Crystal & Space group & System & Method & Remark & Result & measured \\
\hline
ZrCrSi4C6 & Pmm2 & -2% uniaxial strain along [001] & PBEsol+DMFT & - & highest long-lived on-site d-electron moment in the paramagnetic (PM) phase 0.832 μ_B; max. d-shell μ$_{inst}$ 2.052 μ_B; quasiparticle mass enhancement 1.775 & - \\
ordered AgZnAl$_{0.5}$Ga$_{0.5}$S$_3$ & P1, #1 & - & DFT (PBEsol) & - & hole effective mass (harmonic mean over directions) 1.102 m0; G$_H$ 25.95 GPa; E$_{Hill}$ 69.73 GPa; Poisson's ratio (Voigt–Reuss–Hill average) 0.344; polycrystalline P-wave velocity 5.014 km/s & - \\
Cs2AgCuBr6 & I4/mmm & +2% biaxial strain in the (001) plane & DFT (PBEsol) & - & average volume per atom 31 Å³ per atom & - \\
CaCoGe$_2$Ni & I$\bar{4}$m2, #119 & -1% equibiaxial strain in (001) & hybrid DFT (HSE06) & - & density of states within about 0.2 eV of the Fermi energy 0.375 states/eV per atom; spin polarization around the Fermi energy 5.91 %; largest atomic spin magnetic moment 1.593 μ_B & - \\
Al$_9$NiRu$_2$Ta$_4$ & P4mm, #99 & - & BEEF-vdW & - & average volume per atom 15 Å³ per atom & - \\
trigonal F$_6$GeK$_2$ & - & - & mBJ & - & computed E$_g$ 9.3 eV & - \\
scheelite LuNbO$_4$ & I4$_1$/a, #88 & - & hybrid DFT (HSE06) & - & unit-cell edge length a 5.145 Å; unit-cell parameter c 10.87 Å; density 7.662 g/cm3; average nearest-neighbor distance 1.936 Å; shortest Nb–neighbor distance in the first coordination shell 1.863 Å; d$_{max}$ from Nb to its first coordination shell 1.863 Å & - \\
Hf3Ga2 & P4/mbm & +1% biaxial strain in the (001) plane & mBEEF & - & computed E$_g$ 0.0 eV & - \\
4H-CSi & - & - & DFT (PBEsol) & - & computed direct band gap 3.234 eV & CSi (cubic, F-43m): smallest direct gap 6.0 eV (300 K) \\
ordered Cd$_{0.5}$Zn$_{0.5}$Se$_{0.25}$Te$_{0.75}$ & Pmm2, #25 & - & DFT (r2SCAN) & - & heat of formation -0.6 eV per atom & - \\
O$_2$Si & Cc, #9 & shear strain of +3% between the [010] and [001] directions & WC & - & energy relative to the unstrained structure 0.919 meV atom⁻¹; shear stress 0.695 GPa & - \\
Fe$_4$IrNiSi$_2$ & P$\bar{4}$m2, #115 & - & DFT (r2SCAN) & - & average volume per atom 12 Å³ per atom & - \\
Ba$_4$I$_2$PtSe & P2/m, #10 & - & hybrid DFT (HSE06) & doubtful: it includes the strain energy of another functional's geometry & heat of formation -1.6 eV per atom & - \\
H$_{16}$Na$_2$O$_{12}$S & P$\bar{1}$, #2 & +2.25% equibiaxial strain in (001) & HSE06+D3 & - & unit-cell edge length a 8.057 Å; b 8.251 Å; unit-cell parameter c 8.060 Å; density 1.784 g/cm3; average nearest-neighbor distance 1.145 Å; shortest Na–neighbor distance in the first coordination shell 2.351 Å & - \\
Cu$_3$PbS$_2$Se$_2$ & Fmm2, #42 & - & DFT (LDA) & - & density of states within about 0.2 eV of the Fermi energy 0.537 states/eV per atom & - \\
Ba2InSbO6 & P4/mmm & - & HSE12s & - & computed E$_g$ 1.3 eV & - \\